At the HSE03 level, YIr (P6₃/mmc) (remark: doubtful: it relaxed to a cell whose proportions differ from the given one's by over 8%) shows an electronic density of states near the Fermi level (within about 0.2 eV) of 0.509 states/eV per atom, a ⟨vF⟩ of 3.397 10⁵ m/s, a Voigt–Reuss–Hill shear modulus of 34.98 GPa, an E_Hill of 95.11 GPa, a c11 of 146.8 GPa and a c12 of 70.48 GPa. At the GGA-PBEsol level, Hf₂TaNbGe₂ (P-4m2) shows an electronic density of states near the Fermi level (within about 0.2 eV) of 0.360 states/eV per atom, a Voigt–Reuss–Hill shear modulus of 54.37 GPa, an E_Hill of 147.2 GPa, a c11 of 206.9 GPa, a c12 of 199.8 GPa and a c13 of 88.06 GPa. According to r²SCAN, SrIrGe₃ (I4mm) has an electronic density of states near the Fermi level (within about 0.2 eV) of 0.332 states/eV per atom. At the AM05 level, Be₂SnGeBi₂As₂ (C2) shows an electronic density of states near the Fermi level (within about 0.2 eV) of 0.044 states/eV per atom. According to HSE, RuCuP (F-43m) has an electronic density of states near the Fermi level (within about 0.2 eV) of 0.373 states/eV per atom and a ⟨vF⟩ of 7.966 10⁵ m/s. According to HSE, CaAgSi₃ (I4mm) has an electronic density of states near the Fermi level (within about 0.2 eV) of 0.187 states/eV per atom. At the GGA-PBEsol level, Ta₂WTi₂C₅ (P3m1) (constrained to the Ta₂WMo₂C₅ lattice) shows an electronic density of states near the Fermi level (within about 0.2 eV) of 0.596 states/eV per atom. According to HSE, Mg2NiPd (Fm-3m) has an electronic density of states near the Fermi level (within about 0.2 eV) of 0.419 states/eV per atom and a ⟨vF⟩ of 7.114 10⁵ m/s. According to r²SCAN, Zr₂GaC (R3m) has an electronic density of states near the Fermi level (within about 0.2 eV) of 0.305 states/eV per atom, a ⟨vF⟩ of 5.383 10⁵ m/s, an orientationally averaged unscreened plasma frequency of 3.937 eV, an in-plane Drude plasma frequency of 4.649 eV, a c-axis Drude plasma frequency of 1.808 eV and a ρ0λ averaged over transport directions of 19.38 10⁻¹⁶ Ω m². According to AM05, CaNi₂As₂ (P-3m1) has an electronic density of states near the Fermi level (within about 0.2 eV) of 0.591 states/eV per atom. At the LAK level, ordered Sn₀.₅Ge₀.₅ (P3m1) shows an electronic density of states near the Fermi level (within about 0.2 eV) of 0.115 states/eV per atom. At the rev-vdW-DF2 level, Sr₂PtAl (R3m) (+1% axial strain in the [11-20] direction) shows an electronic density of states near the Fermi level (within about 0.2 eV) of 0.812 states/eV per atom and a ⟨vF⟩ of 4.126 10⁵ m/s. At the SCAN level, TaZr₃Ga₂ (Fmm2) (remark: doubtful: the average over energy may be far from the value at the Fermi level itself, and can even change the other way) shows an electronic density of states near the Fermi level (within about 0.2 eV) of 0.698 states/eV per atom. According to HISS+SOC, TaPd₂Al (P4/mmm) has an electronic density of states near the Fermi level (within about 0.2 eV) of 0.465 states/eV per atom and a ⟨vF⟩ of 6.460 10⁵ m/s. According to vdW-DF2, NbZrW (Imma) has an electronic density of states near the Fermi level (within about 0.2 eV) of 0.894 states/eV per atom. According to GGA-PBEsol, Ti₂TaAl₃ (Cmmm) has an electronic density of states near the Fermi level (within about 0.2 eV) of 0.666 states/eV per atom, a Voigt–Reuss–Hill shear modulus of 78.29 GPa, an E_Hill of 196.8 GPa, an orientationally averaged unscreened plasma frequency of 4.891 eV, a ρ0λ averaged over transport directions of 10.36 10⁻¹⁶ Ω m² and a polycrystalline Poisson's ratio ν (Hill average) of 0.257. At the BLYP level, Y₂Zn₆Ga (P-3m1) shows an electronic density of states near the Fermi level (within about 0.2 eV) of 0.588 states/eV per atom. According to MS-PBEl, AuIn₂Ga (R3m) has an electronic density of states near the Fermi level (within about 0.2 eV) of 0.339 states/eV per atom and a ⟨vF⟩ of 11.17 10⁵ m/s. According to r²SCAN, V4ZnAlN2 (P-6m2) has an electronic density of states near the Fermi level (within about 0.2 eV) of 0.609 states/eV per atom. According to AM05, HfPtPdCu (I-4m2) (+2.4% biaxial strain in the (001) plane, other dimensions held) has an electronic density of states near the Fermi level (within about 0.2 eV) of 0.380 states/eV per atom, a ⟨vF⟩ of 5.406 10⁵ m/s, an E_strained − E_unstrained of 21.81 meV per atom and a direction-averaged in-plane stress σip (positive for tension) of 9.310 GPa. According to DFT-LDA, Hf3Mn2In (Cmmm) has an electronic density of states near the Fermi level (within about 0.2 eV) of 0.702 states/eV per atom. According to AM05, MgRhNi₂C (P4/mmm) has an electronic density of states near the Fermi level (within about 0.2 eV) of 0.651 states/eV per atom. According to PBEsol+D3, CdAlB₄ (Immm) has an electronic density of states near the Fermi level (within about 0.2 eV) of 0.145 states/eV per atom. According to HSE, MoP (I4₁md) has an electronic density of states near the Fermi level (within about 0.2 eV) of 0.432 states/eV per atom and a ⟨vF⟩ of 5.276 10⁵ m/s.